HSE06 predicts that Al2 B2 P3 Sb1 in Cm has a ⟨d⟩ from the B site to its 4 NNs of 2.124 Å.

r2SCAN gives Ga8B4AsPSb10 in Cm a ⟨d⟩ from the B site to its 4 NNs of 2.403 Å.